Computed values

FZr<sub>36</sub> (P-6m2), spin-unpolarized by r2SCAN => D<sub>calc</sub> 6.41 g/cm3, E<sub>coh</sub> 5.65 eV/atom, N(E<sub>F</sub>) 0.769 per eV per atom
LiRh<sub>3</sub>Zn<sub>4</sub> (I4/mmm) by RPBE (remark: +1.77 eV and +0.89 eV on other faces) => hydrogen adsorption energy minus sulfur adsorption energy calculated with the RPBE functional 0.65 eV
Na<sub>6</sub>Nb<sub>3</sub>O<sub>24</sub>ScSi<sub>6</sub> (P1), neutral missing oxygen atom, O-rich conditions by r2SCAN => E<sub>form</sub> 5.66 eV
AgCdAsO4 (Fdd2) by HSE06 => calculated band gap 2.13 eV
Pt<sub>2</sub>Si<sub>2</sub>Zr (I4/mmm), (112) facet by r2SCAN => specific surface energy 1.40 J/m^2
B-site ordered inverse spinel NFO (P4<sub>1</sub>22), (110) facet by r2SCAN+U+rVV10 => VBM depth below vacuum 5.54 eV
K<sub>2</sub>S<sub>7</sub>Sb<sub>4</sub> (C2/c) by an optimally tuned hybrid with spin-orbit coupling => calculated band gap 2.36 eV
Al<sub>2</sub>CaPt<sub>2</sub> (P4/nmm), (001) facet by the study of adsorption in HSE06 (starting from r2SCAN's structures) => CO adsorption energy (HSE06) -0.99 eV